TaIrZn in Cmcm by r2SCAN meta-GGA -> Zn NQCC (absolute value) 26.6 MHz, highest Zn NQR frequency 7.98 MHz
K2Cu3MgF12 in R-3m by r2SCAN meta-GGA -> Cu NQCC (absolute value) 49.1 MHz, highest Cu NQR frequency 24.7 MHz, EFG tensor eigenvalue Vzz for Mg 0.61 ×10²¹ V/m², magnesium electric field gradient (EFG) asymmetry parameter 0.27, Mg NQCC (absolute value) 2.95 MHz, highest Mg NQR frequency 0.873 MHz
ordered Zr2In0.5Ga0.5N in P-6m2 by r2SCAN meta-GGA -> Ga NQCC (absolute value) 65.1 MHz, highest Ga NQR frequency 32.5 MHz, EFG tensor eigenvalue Vzz for N -0.15 ×10²¹ V/m², nitrogen electric field gradient (EFG) asymmetry parameter 0.00, N NQCC (absolute value) 0.073 MHz, highest N NQR frequency 0.055 MHz
KGaSi3O8 feldspar in P-1 by r2SCAN meta-GGA -> Ga NQCC (absolute value) 11.5 MHz, highest Ga NQR frequency 5.97 MHz